[PBEsol] rock-salt ClCs, (110)-oriented surface, 7.3 Å thick film: surface energy = 0.2 J/m2
[r²SCAN+rVV10] BGaN2 (space group P3m1), (11-20)-oriented surface, 5.7 Å thick film (remark: doubtful: it includes the strain energy of another functional's geometry): surface energy = 0.5 J/m2
[PET-MAD-S 1.6+D3(BJ) (machine-learned potential)] wurtzite BeSe, (11-20)-oriented surface, 14.6 Å thick film: surface energy = 0.7 J/m2
[MACE-MPA-0+D3(BJ) (machine-learned potential)] rock-salt AgCl (space group Fm-3m), (001) surface, 14.0 Å film: surface energy = 0.4 J/m2
[SevenNet-0 (machine-learned potential)] monoclinic AlGaO3 (space group C2/m), (100)-oriented surface, 17.5 Å thick film: surface energy = 0.6 J/m2
[PBE+D3] ZB InP, (110)-oriented surface, 10.5 Å thick film (remark: doubtful: it includes the strain energy of another functional's geometry): surface energy = 0.8 J/m2; vs expt.: surface energy = 0.86 J/m² (single crystal, (110) face, indentation bend fracture)
[PBE+D3] CGa2O (space group P3m1), (11-20)-oriented surface, 8.3 Å thick film (remark: doubtful: it includes the strain energy of another functional's geometry): surface energy = 1.5 J/m2
[PBE+D3(BJ)] rutile-type O2Si, (001)-oriented surface, 6.7 Å thick film (remark: doubtful: it includes the strain energy of another functional's geometry): surface energy = 3.3 J/m2; vs expt.: O2Si (phase not stated): mean surface energy = 0.307 J/m² (silica)